Simulation summary

PBEsol run on PdCo2MnNi4 (P-4m2) finished: calculated density = 9.558 g/cc, average distance from each atom to its closest neighbor = 2.485 Å, lattice constant a = 3.546 Å, c lattice constant = 7.103 Å, mean bond length between the Pd site and its 12 nearest neighbours = 2.528 Å
PBE+D3(BJ) run on 2H-WSe2, +3% equibiaxial strain in (0001), other strain components zero finished: average distance from each atom to its closest neighbor = 2.557 Å, shortest Se nearest-neighbour distance = 2.557 Å, maximum distance from Se to its first-shell neighbors = 2.557 Å
LAK run on CdV2O6 (C2/m), on the lattice of ZnV2O6 finished: electron effective mass = 7.19 m_e
SevenNet-l3i5 (machine-learned potential) run on half-Heusler ScPtSb (F-43m, no. 216) finished: volume = 21.8 Å3/atom